Task: estimate the r²SCAN result for Si₃C (space group P31m).
Answer: G_Hill 104.3 GPa, Hill-averaged Young's modulus 250.8 GPa, max. Γ phonon freq. (computed cell) 819.3 1/cm, mixing energy relative to Si and C in the P63/mmc structure 50.16 meV atom⁻¹, Voigt-Reuss-Hill Poisson ratio ν_VRH 0.202 and calculated Vickers hardness (empirical relation) 15.75 GPa

Task: estimate the PET-OMat-S (machine-learned potential) result for TaRh2Zn (space group I4/mmm).
Answer: G_Hill 79.96 GPa, Hill-averaged Young's modulus 213.1 GPa, single-crystal elastic constant C11 278.6 GPa, single-crystal elastic constant C12 161.4 GPa, single-crystal elastic constant C13 186.8 GPa and single-crystal elastic constant C33 284.5 GPa

Q: What does SevenNet-l3i5 (machine-learned potential) give for RhNiAl2 (space group Pmma)?
A: The G_Hill is 40.78 GPa, the Hill-averaged Young's modulus is 114.0 GPa, the energy difference ΔE with respect to the P4/mmm phase is -21.56 meV atom⁻¹, the Voigt-Reuss-Hill Poisson ratio ν_VRH is 0.397, the longitudinal wave velocity of the polycrystalline aggregate is 5.898 km s⁻¹ and the transverse acoustic velocity vT in polycrystalline form is 2.436 km s⁻¹.

Task: estimate the PET-MAD-S 1.6 (machine-learned potential) result for CsF₃ (space group R3̄m).
Answer: G_Hill 9.24 GPa, Hill-averaged Young's modulus 23.92 GPa, single-crystal elastic constant C11 37.55 GPa, single-crystal elastic constant C12 13.27 GPa, single-crystal elastic constant C13 3.38 GPa and single-crystal elastic constant C33 60.09 GPa